Computed values

Compound, Symmetry, System, Method, Remark, Result
ordered TaAs₁.₅P₀.₅(010), "Cm, No. 8", 10.0 Å thick film, DFT-r2SCAN, doubtful: it includes the strain energy of another functional's geometry, surface energy 1.8 J/m2
ordered Sn₀.₇₅Ge₀.₂₅Te₀.₅S₀.₅Se, -, ultrathin sheet, DFT-PBE, doubtful: it includes the strain energy of another functional's geometry, energy of mixing from Sn3GeS4Se4 and Sn3GeTe4Se4 as such sheets 2.744 meV/atom
NiPtGeSi(100), "Pmn2₁, No. 31", 7.1 Å thick film, DFT-PBEsol, -, surface energy 1.7 J/m2
BN, F-43m, "(110) surface, 5.1 Å film", DFT-PBEsol, -, mean distance to the nearest neighbour 1.482 Å; distance between the film's outermost nuclei 3.806 Å; shortest distance between two atoms 1.455 Å
L12 Ni₃Fe, "Pm3̄m, No. 221", -, MEAM (force field), doubtful: the cell and its end members may not have kept one structure, energy of mixing from Fe and Ni in the Fm-3m structure -99.01 meV/atom
TiSi(010), "Cmmm, No. 65", 12.4 Å thick film, DFT (LDA), doubtful: it includes the strain energy of another functional's geometry, surface energy 1.5 J/m2
ordered Ta₀.₅Nb₀.₅N(112̄0), "P6̄m2, No. 187", 5.8 Å thick film, DFT (LDA), -, density of states within about 0.2 eV of the Fermi level 0.625 states/eV per atom
ordered Hf₀.₇₅Zr₀.₂₅O₂(010), "Immm, No. 71", 10.3 Å thick film, HSE06@PBE, -, electron affinity 3.7 eV
Ta₂HfC₃, "P3̄m1, No. 164", -, PET-MAD-S 1.6 (machine-learned potential), without LO-TO splitting, top optical phonon 625 cm-1
ZnInAlO4, R3m, "(11-20) surface, 4.9 Å film", r2SCAN+D3(BJ), -, theoretical smallest direct gap 1.795 eV
V₂CAs MAX phase(112̄0), -, 6.1 Å thick film, DFT-PBEsol, -, work function 4.5 eV
Ni₃CoSi₈, "Pmmm, No. 47", "neutral cobalt on the silicon site (Co_Si) (next to 4 Ni), 24-site supercell", DFT (LDA), -, density of states within about 0.4 eV of the Fermi level 0.389 states/eV per atom